Q: What does rev-vdW-DF2 give for the loss of one Cl atom from adsorbed AlH2Cl to the Al/Co-terminated CoAl(110) surface, leaving AlH2* and Cl* (remark: this method missed its lab check)?
A: The energy barrier for the surface reaction from the adsorbed initial state is 0.89 eV and the transition-state energy relative to the gas-phase reactant is -2.64 eV.

Task: estimate the ωB97M-V//ωB97X-D3(BJ) result for the gas-phase dissociative electron attachment e⁻ + i-C3F7OCH3 → CH3OCFCF3 + CF3⁻ (parent molecule: heptafluoroisopropyl methyl ether) (remark: not checked against measurements).
Answer: thermochemical reaction threshold ΔE(0 K) 1.99 eV